First-principles data

*AlF<sub>3</sub> → *AlF<sub>2</sub> + *F over Mo(110) was studied in optB88-vdW//rev-vdW-DF2 (remark: this method puts whole depositions too far uphill), where its reaction energy at infinite separation of the adsorbed species equals 0.46 eV. Within rev-vdW-DF2, the elementary step MoO<sub>2</sub>Cl* → MoO<sub>2</sub>* + Cl* on β-Mo<sub>2</sub>N(001) (Mo/N termination) (remark: this method puts whole depositions too far uphill) is found to have a reaction energy at infinite separation of the adsorbed species of -0.36 eV. the surface reaction cyclo[C(C(C)(CH<sub>3</sub>))CHCHC(CO)CHCH](a) → cyclo[C(C(C)(CH<sub>3</sub>))CHCHC(C)CHCH](a) + O(a) on the Ru(10-11) facet was studied in optB88-vdW//rev-vdW-DF2 (remark: not checked against measurements), where its reaction energy at infinite separation of the adsorbed species equals -0.36 eV. Within r2SCAN on r2SCAN+rVV10 geometries, the reaction Zn-O + HF → Zn-F + H-O of one molecule with one Zn-O bond in InGaZnO<sub>4</sub> with an amorphous structure (one 2.05 Å bond, chosen for its low-lying saddle point, between the attacked Zn (bonded to 4 O) and the leaving O (bonded to 2 Ga and 2 Zn, at 99°, 113° and 126° to the bond)) (remark: the same calculation in r2SCAN+rVV10 missed its lab check on reaction energies; a learned potential made the glass; other bonds change too; the search is unsure in glasses with a metal; the molecule falls apart with no barrier) is found to have an E(product) − E(empty glass) − E(free molecule) of -0.37 eV. Within r2SCAN+rVV10, the reaction Al-O + CH3OH → Al-OCH3 + H-O of one molecule with one Al-O bond in Al<sub>2</sub>O<sub>3</sub> with an amorphous structure (one typical site with d(Al–O) = 1.91 Å, CN(attacked Al) = 5 O, CN(leaving O) = 4 Al, ∠Al–O–Al = 91°, 92° and 156° to this bond) (remark: this method missed its lab check on reaction energies; a learned potential made the glass; other bonds change too; the search is unsure in glasses with a metal; the attacked bond doesn't fully break; includes a lasting rearrangement of the glass) is found to have an E(product) − E(empty glass) − E(free molecule) of 3.35 eV. Within optB88-vdW//rev-vdW-DF2, CuI* → Cu* + I* on Cu(111) (remark: this method puts whole depositions too far uphill) is found to have a reaction energy at infinite separation of the adsorbed species of 0.04 eV. Within r2SCAN+rVV10, the reaction [C2H3O2]* + MoCp2H2 → H* + [C2H3O2]MoH(C5H5)2* (MoCp2H2 = bis(cyclopentadienyl)dihydridomolybdenum) at a full inhibitor layer of acetic acid (bound by AcOH → C2H3O2* + ½ H2; 5.6 per nm²), less one molecule per cell, on bare TiN(100) (1.78 nm² cell) (remark: not checked against measurements; a spectator ligand has slipped on or left its metal) is found to have a ΔE<sub>r</sub> for forming the adsorbed products from the non-interacting reactants of 1.46 eV. the reaction Rh(CH3CH(CH2)CH3)Cl2* + H* → RhCl2* + CH3CH(CH3)CH3* on Al/Rh-terminated RhAl(110) was studied in RPBE//rev-vdW-DF2 (remark: this method puts whole depositions too far uphill), where its reaction energy at infinite separation of the adsorbed species equals -0.74 eV. Within ωB97M-V//r2SCAN+rVV10, the reaction H(g) + SiH3* → SiH2* + H2(g) (abstraction by a radical) at a surface Si atom on 4H-SiC(11-20) that is otherwise covered with H (H* on an C next to the site, 1.07 nm² cell) (remark: not checked against measurements) is found to have an E(separated products) − E(separated reactants) of -0.69 eV. the reaction Ir(Cp)* → Ir(cyclo[CCHCHCHCH])* + H* on Ir(111) was studied in r2SCAN+rVV10//rev-vdW-DF2 (remark: this method puts whole depositions too far uphill), where its reaction energy at infinite separation of the adsorbed species equals 0.55 eV. Within RPBE//r2SCAN+rVV10, the reaction GeH2(g) → GeH2* (addition to dangling bonds; the Ge atom bridges the two sites) at neighbouring atoms of two dimers in one row (bare Si and bare Si) on bare Si(001)-2×1 surface (surface cell area 2.36 nm²) (remark: not checked against measurements; a state with two lone dangling bonds may have a lower, spin-polarized form) is found to have a reaction energy from separated reactants to product of -2.13 eV. Within optB88-vdW//rev-vdW-DF2, the CH<sub>3</sub>C(CH<sub>3</sub>)CH<sub>3</sub>* → CH<sub>3</sub>C(CH<sub>2</sub>)CH<sub>3</sub>* + H* step on ruthenium/silicon-terminated CsCl-type RuSi(110) (remark: not checked against measurements) is found to have a reaction energy at infinite separation of the adsorbed species of 0.13 eV. The reaction Ru(dmbd)(CO)2* + H2 → RuH(CO)2(dmbd·H)* on amorphous Si3N4 with 4.3 NH2 and 4.3 NH per nm², carrying the product of Ru(dmbd)(CO)3 → Ru(dmbd)(CO)2* + CO (1.16 nm² surface unit cell) was studied in r2SCAN+rVV10 (remark: not checked against measurements; its edge-sharing tetrahedra may be unusually reactive; one patch of a glass that a learned potential made; the slab has a lower form), where its ΔE<sub>r</sub> for forming the adsorbed products from the non-interacting reactants equals 0.07 eV. Within optB88-vdW//rev-vdW-DF2, the surface reaction PH<sub>3</sub>_ads → PH<sub>2</sub>_ads + H_ads on CoAl(110), Al/Co termination (remark: not checked against measurements) is found to have a reaction energy at infinite separation of the adsorbed species of -0.99 eV. Within RPBE//rev-vdW-DF2, the elementary step COH* + * → OH* + C* on Rh(111) (remark: not checked against measurements) is found to have a reaction energy at infinite separation of the adsorbed species of 0.81 eV. The reaction Si-N + H2 → Si-H + H-N of one molecule with one Si-N bond in amorphous SiN:H network in which H makes up 20% of the atoms (Si<sub>44</sub>N<sub>62</sub>H<sub>26</sub> cell) (lowest of all such bonds tested) was studied in rev-vdW-DF2 on r2SCAN+rVV10 geometries (remark: the same calculation in r2SCAN+rVV10 missed its lab check on reaction energies; the glass is a bond-switching model), where its E(product) − E(empty glass) − E(free molecule) equals -0.53 eV.